DD-PBE0 gives F on O's site in amorphous InGaZnO4 (at an O site originally bonded to Zn at 1.96 Å, In at 2.03 Å, In at 2.08 Å) (remark: a learned potential made the glass; not checked against measurements; one site in one model) a ΔE_rxn of O vacancy filling (½F2 reference, charge 0 → +1, EF = EC, negative when favored) of -3.36 eV and a ΔE_rxn of O vacancy filling (½F2 reference, charge +2 → +1, EF = EC, negative when favored) of -4.32 eV.